TiSiC2 [P3m1], P3m1 order with 38% unlike pairs by GGA-PBE (remark: doubtful: it includes the strain energy of another functional's geometry) -> ΔE relative to the P63mc configuration -7.397 meV/atom
ZrSiC2 [P3m1], P3m1 order with 25% unlike pairs by rSCAN (remark: doubtful: it includes the strain energy of another functional's geometry) -> ΔE relative to the P63mc configuration -36.18 meV/atom
MgZn2O3 [P3m1], P3m1 order with 33% unlike pairs by SevenNet-0+D3(BJ) (machine-learned potential) -> ΔE relative to the P63mc configuration 0.070 meV/atom
trigonal WSSe [P3m1, trigonal] by PET-OMAD-S+D3(BJ) (machine-learned potential) -> ΔE relative to the P63mc configuration 3.718 meV/atom
trigonal gallium aluminum nitride Ga₂AlN₃ [P3m1, trigonal], P3m1 ordered phase, 33% dissimilar pairs by PBE+D3 (remark: doubtful: it includes the strain energy of another functional's geometry) -> ΔE relative to the P63mc configuration -0.102 meV/atom
WSiC2 [P3m1], P3m1 order with 12% unlike pairs by SevenNet-l3i5 (machine-learned potential) -> ΔE relative to the P63mc configuration -100.3 meV/atom